Calculated properties

Fe<sub>2</sub>TiO<sub>5</sub> (iron(III) titanate) (C2, monoclinic), transition: Néel by HSE06 fit to orders -> MFA antiferromagnetic ordering temperature T_N by total-energy mapping with the HSE06 hybrid functional 680 K, Curie-Weiss temperature from HSE06 energy mapping -726 K, spin-wave bandwidth (HSE06, total-energy mapping) 78 meV, magnon speed from a fit to HSE06 energies of magnetic configurations 19.8 km/s
Fe<sub>2</sub>PbO<sub>4</sub> (Ama2, orthorhombic), transition: Néel by HSE06 fit to orders -> MFA antiferromagnetic ordering temperature T_N by total-energy mapping with the HSE06 hybrid functional 1188 K, Curie-Weiss temperature from HSE06 energy mapping -1232 K, spin-wave bandwidth (HSE06, total-energy mapping) 122 meV, magnon speed from a fit to HSE06 energies of magnetic configurations 38.4 km/s